Computed values

We ran r2SCAN+rVV10 on a slab model of the orthorhombic Pca21 ZrO$_{2}$ (001) surface (free-standing, 6 cation layers) (polar axis c, 1×2 cell, with 2 × (OH⁻ added on the positive face and H⁺ added on the negative face), doped with 1 Be for Zr and 1 O vacancy per 53 Å² cell, dopants in the outermost cation layer at the polarization's positive face) (remark: not checked against measurements; includes a lasting rearrangement of the host; sensitive to the arrangement of H; the k-mesh can miss a band edge) and found that its surface ionization energy at the positive end of the polarization is 6.82 eV, its ionization energy (IE) at the face with negative polarization charge is 5.71 eV, its χ (P⁺ surface) is 2.83 eV, its EA (negative polar face) is 1.72 eV and its calculated energy gap (counting any surface states) is 4.0 eV. When vacancy-mediated Bi diffusion in NiAl (space group No. 221) (starting from Bi on Ni's site and a vacancy of Ni, whose lowest pair has Bi moved to Al's site, rich limits set by the pure elements or spontaneous vacancies, ignoring other compounds) is calculated with PBEsol on r2SCAN geometries (remark: the same calculation in r2SCAN missed its lab check; may not be converged with the cell's size; an upper bound; diffusion in real samples may be far faster), the E$_{a}$ for diffusion, equilibrium c$_{v}$, Ni-rich is 2.86 eV and the E$_{a}$ for diffusion, equilibrium c$_{v}$, Al-rich is 1.74 eV. We ran DD-r2SCAN on the Ba$_{\mathrm{Hf}}$–H$_{\mathrm{i}}$ pair in monoclinic HfO$_{2}$ (net spin 1 μB at charge 0 and 0 μB at charge -1, in a metastable form at charge -1) (remark: one charge is never the lowest (negative U); such barriers missed their lab check, and real ones can be far lower) and found that its classical thermal barrier for electron capture from the 1D configuration-coordinate model, starting charge state 0 is 1.31 eV and its Marcus activation energy for electron capture by the defect in charge state 0 is 1.72 eV. We ran HSE06 on r2SCAN geometries on an O atom (bonded to 3 Ga; 3.14 Å from the defect) at interstitial H (charge -1; as a hydroxyl; nearest metals Ga at 2.3 Å, Ga at 2.6 Å, Ga at 2.7 Å, Zn at 3.0 Å and Ga at 3.2 Å) in amorphous Ga-Zn oxide (Ga:Zn = 5:1) (remark: such values missed their lab check; a learned potential made the glass; metals trap two of the electrons; includes a lasting rearrangement of the glass) and found that its oxygen-17 quadrupolar coupling C_Q is 5.65 MHz. When V_O–F complex near the a-Hf$_{0.5}$Zr$_{0.5}$O$_{2}$/a-SiO$_{2}$ interface (0.3 Å into the amorphous Hf0.5Zr0.5O2 from interface 1) is calculated with DFT-HSE06 (remark: one site in one model; a lower structure may be missing; not checked against measurements), the reaction energy of passivation with F$_{2}$ as the atomic reservoir, E$_{F}$ at midgap of amorphous Hf$_{0.5}$Zr$_{0.5}$O$_{2}$ (negative if exothermic) is -4.68 eV and the energy change on passivation from HF, evolving 1/2 H$_{2}$, with the Fermi level at midgap of amorphous Hf$_{0.5}$Zr$_{0.5}$O$_{2}$ (exothermic < 0) is -1.77 eV. When a Ta_Al substitutional defect at the Σ5 (310)[001] symmetric tilt GB in CuAl$_{2}$ (θ) (one solute atom per 0.91 nm²) is calculated with DFT-r2SCAN (remark: not checked against measurements), the solute-induced change in the work of separation per solute atom in the Rice-Wang model, solute staying where cleavage leaves it (negative = embrittling) is 0.66 eV, the ΔW$_{sep}$ (solute at its as-cleaved surface site) is 0.12 J/m^2 and the ΔE$_{seg}$,surf vs substitutional site in bulk CuAl$_{2}$, as-cleaved solute position, negative if bound is 0.26 eV. When the elementary step SiH$_{2}$Cl$_{2}$* → SiH$_{2}$Cl* + Cl* on CoSi(100) (Co/Si termination, CH$_{2}$CHCH$_{2}$ precoverage 3.4 nm⁻²) (1.17 nm² cell) is calculated with optB88-vdW//rev-vdW-DF2 (remark: not checked against measurements; the layer rearranges into a higher form than its reference, and a lower one may exist; an adsorbed state may be short-lived; it may split as it lands), the ΔE$_{rxn}$ (species adsorbed separately) is -0.44 eV. When the band of the rock of SiH3 bonded to Si (2 modes per cell) at the reacting site after the step SiH3CH3(g) → SiH3* + CH3* (at the two atoms of one dimer (bare Si and bare Si)) on Si(001)-(2×1) surface terminated with hydrogen except at the reaction site (2.4 nm² cell) is calculated with DFT-PBEsol (remark: the product may have lower forms), the harmonic band position averaged over modes with intensities as weights is 487 1/cm. We ran r2SCAN+rVV10 on rescaled r2SCAN geometries on interstitial P in CoAl (space group Pm-3m) (under 1 bar of P2, if no compound forms) (remark: not checked against measurements; run without spin, though r2SCAN would give the crystal moments; the small cell strains the interstitial, raising its energy) and found that its log10 of the equilibrium concentration of dissolved P in atoms per host atom at 100 °C is -75.7, its log10 of the equilibrium concentration of dissolved P in atoms per host atom at 400 °C is -43.8 and its log10 of the equilibrium concentration of dissolved P in atoms per host atom at 800 °C is -28.9. We ran DD-PBE0 on HSE06 geometries on C on Si's site next to Ti on Si's site in beta-Si3N4 (space group P63/m) (charge -1, spin 1/2, about Cs symmetry, nucleus: C with 3 N at 1.34 to 1.41 Å, part of the defect, 2.92 Å from the atom with the most spin) and found that its isotropic ¹³C hyperfine coupling constant is 23.0 MHz, its dipolar ¹³C hyperfine coupling constant T (A∥ = a$_{iso}$ + 2T) is 1.65 MHz and its ∫(ρ↑ − ρ↓) dV over the atom's Voronoi cell is 0.008 electrons. We ran HSE06 (partly with r2SCAN force constants) + T-matrix on F on P's site in zinc-blende BP (space group F-43m) (neutral, F relaxed off the site) (remark: not checked against measurements; from a small supercell, whose images affect the defect strongly) and found that its frequency of the lowest phonon-scattering resonance, sharp or broad, determined from scattering phase shifts is 4.1 THz. We ran DD-r2SCAN on the Be$_{\mathrm{C}}$–Si$_{\mathrm{C}}$ pair in C (space group No. 227) (in its lowest form at each charge) and found that its min eig(P$_{ij}$), elastic dipole tensor, q = -1, E$_{F}$ − E$_{VBM}$ = 0 (positive for expansion) is 19.6 eV, its median eigenvalue of P$_{ij}$ for q = -1 and E$_{F}$ = E$_{v}$ (positive = lattice expansion) is 40.3 eV and its P$_{1}$ in the -1 charge state for E$_{F}$ = E$_{v}$ (elastic dipole principal values ordered P$_{1}$ ≥ P$_{2}$ ≥ P$_{3}$, positive for dilatation of the crystal) is 40.3 eV. We ran RPBE//rev-vdW-DF2 on the reaction CoCp(CO)2(g) + 1/2 CH3CH(CH3)OH(g) → Co(s) + CpH(g) + 1/2 CH3C(CH3)O(g) + 2 CO(g) (remark: this method missed its lab check, putting depositions too far uphill) and found that its ΔE$_{el}$ for the reaction is 1.78 eV, its Gibbs reaction energy at 200 °C, all gases at 1 bar each is 0.15 eV, its Gibbs reaction energy at 300 °C, all gases at 1 bar each is -0.15 eV and its Gibbs reaction energy at 400 °C, all gases at 1 bar each is -0.45 eV. When substitutional germanium (Ge_Hf) near the interface in an amorphous HfO$_{2}$-on-SiO$_{2}$ stack, both layers amorphous (0.1 Å into the amorphous HfO2 from interface 2, at a site bonded to 7 O, Fermi level at the VBM of amorphous HfO2, against Ge and hcp Hf) is calculated with DFT-r2SCAN (remark: one site in one model; not checked against measurements), the formation energy of the defect with charge q = 0 is 6.61 eV and the formation energy of the defect with charge q = -1 is 9.31 eV. We ran r2SCAN+rVV10 on the P-for-Si substitution at the bilayer-graphene/Pnma NiSi(010) coincidence interface (one solute atom per 1.13 nm², matched at 4:21 surface cells, rotated by 12.6°, graphene strained by 2.4% and 1%) (remark: not checked against measurements; an idealized interface, with no sites tried inside the graphene) and found that its solute binding energy at the most stable site relative to a substitutional site in bulk NiSi, negative if bound is -0.74 eV. When polar orthorhombic (Pca21) Hf0.5Zr0.5O2 with Sn on 6.25% of the cation sites ((111) film at -2% biaxial strain, one quasi-random Hf15Zr15Sn2O64 cell, uniform polarization reversal with oxygen crossing the cation planes, through Pbcm) is calculated with DFT-r2SCAN (remark: not checked against measurements), the ferroelectric switching barrier is 144.0 meV per formula unit, the energy difference between the reversed and initial states at fixed dopant positions is -2.7 meV per formula unit and the c-axis spontaneous polarization, half the polarization change on switching is 68.0 μC/cm2.